Calculated properties

Q: What does HSE06+D3 give for La<sub>2</sub>SeF<sub>2</sub>Cl<sub>2</sub> (space group R-3m, rhombohedral)?
A: The volume is 22.9 Å³ per atom.